Computed values

* α-Mg₃Sb₂(011̄1)/hexagonal Li₃As(101̄1) junction, coincidence cell 4: r2SCAN+rVV10 work of separation 0.704 J/m², shortest distance across 2.59 Å, interface dipole 1.86 eV